ZnSiAsP (I212121) by HSE06 hybrid DFT → calculated band gap 1.9 eV
AlO₃Sc (Pm3̄m) by r2SCAN meta-GGA → formation energy -3.1 eV per atom
Ag₂GeMgSe₄ (I4̄), elements: metals by r2SCAN meta-GGA → energy of the cheapest swap of two unlike atoms 0.27 eV
Al₂FeHf₂V(110) surface (Amm2) by r2SCAN meta-GGA → surface energy 2.1 J/m²